{"compound": "the gas-phase protolysis SnCl2 + HCOOH → Sn(HCOO)Cl + HCl", "method": "PBE0-D3(BJ)//ωB97X-D3(BJ)", "ΔH_r(T = 298 K) [kJ/mol]": 6.0}